DFT results

r2SCAN predicts that HgCd4F10 in R-3m has an average Bader charge of Hg of 1.38 e, an average Bader charge of Cd of 1.54 e and an average Bader charge of F of -0.75 e.